DFT results

Na6SeS5 (P321)
functional: r2SCAN+rVV10
magnetic moment: 0.0 μB/atom

Cu2P (Fm-3m)
functional: revTPSS
volumetric mass density: 6.64 g cm⁻³
N(EF): 0.38 per eV per atom
experiment: Cu2P (phase not stated): density = 6.4 g/cm³

RbW2O5 (Pnma), (001) surface
functional: r2SCAN
E_vac − EF: 2.4 eV

Zn3MoO6 (P-42_1m)
functional: HSE06
calculated lowest direct bandgap: 3.27 eV
calculated band gap with SOC: 3.19 eV